First-principles data

A Cl atom (bonded to 2 Al of the surface) of reacted TaCl5 (split into Cl4Ta (on Al and N) and Cl (on Al)) on pristine AlN (101̄0) facet (coverage 1.08 per nm²) was studied in r²SCAN+rVV10 (remark: other products may be lower), where its shortest adsorbate–surface Cl–Al distance equals 2.31 Å, its largest Cl(adsorbate)–Al(surface) bond distance equals 2.56 Å and its height above the topmost non-hydrogen atom of the adsorbate-free surface equals 1.9 Å.